Calculated properties

When tetragonal Ga5P2As2Sb (I-4m2, No. 119) is calculated with GGA-PBEsol, the single-crystal elastic constant C13 is 50.54 GPa, the single-crystal elastic constant C33 is 110.4 GPa, the single-crystal elastic constant C44 is 53.18 GPa, the Poisson's ratio from the Hill-averaged bulk and shear moduli is 0.247, the HV (empirical estimate) is 6.507 GPa and the polycrystalline longitudinal sound velocity is 5.066 km s⁻¹.
We ran GGA-PBEsol on hexagonal RbCuTe (P6_3/mmc, No. 194) and found that its single-crystal elastic constant C13 is 11.75 GPa, its single-crystal elastic constant C33 is 40.17 GPa, its single-crystal elastic constant C44 is 13.98 GPa, its Poisson's ratio from the Hill-averaged bulk and shear moduli is 0.251, its polycrystalline longitudinal sound velocity is 3.384 km s⁻¹ and its transverse sound velocity vt of the polycrystalline aggregate is 1.950 km s⁻¹.
When tetragonal GaAl4As2Bi3 (I-4m2, No. 119) is calculated with r2SCAN meta-GGA, the single-crystal elastic constant C13 is 39.50 GPa, the single-crystal elastic constant C33 is 83.04 GPa, the single-crystal elastic constant C44 is 38.87 GPa, the Poisson's ratio from the Hill-averaged bulk and shear moduli is 0.255, the polycrystalline longitudinal sound velocity is 4.141 km s⁻¹ and the transverse sound velocity vt of the polycrystalline aggregate is 2.375 km s⁻¹.
When tetragonal TaVCrRu (P4mm, No. 99) is calculated with HSE06 hybrid DFT, the single-crystal elastic constant C13 is 145.3 GPa, the single-crystal elastic constant C33 is 523.8 GPa, the single-crystal elastic constant C44 is 95.76 GPa, the Poisson's ratio from the Hill-averaged bulk and shear moduli is 0.293, the polycrystalline longitudinal sound velocity is 6.144 km s⁻¹ and the transverse sound velocity vt of the polycrystalline aggregate is 3.325 km s⁻¹.